Simulation summary

At the rev-vdW-DF2 level, the band of the rock of CH3 bonded to Si (mixed with the antisymmetric Si-C stretch of CH3 bonded to Si; motion of the slab's own bonds; the 3rd highest in wavenumber of 3 such; 10 modes per cell) on amorphous SiO2 surface with 2.1 trimethylsiloxy and 2.1 OH groups per nm² (supercell cross-section 1.5 nm²) (remark: such values missed their lab check in r2SCAN+rVV10; one small patch, and a learned potential made the glass; less sure, as it couples to atoms that were held) shows an intensity-weighted average harmonic wavenumber of 676 cm-1.
At the rev-vdW-DF2 level, the band of the N-C stretch of CH3 bonded to N (mixed with the C-C stretch of CH3 bonded to C; 3 modes per cell) at the reacting site after the step Si-H* + Hf(NEtMe)4 → Si-Hf(NEtMe)3* + HNEtMe on fully H-covered Si(111) surface (one terminal H per first-layer Si) (supercell cross-section 1.2 nm²) (remark: the product may have lower forms) shows an intensity-weighted average harmonic wavenumber of 962 cm-1.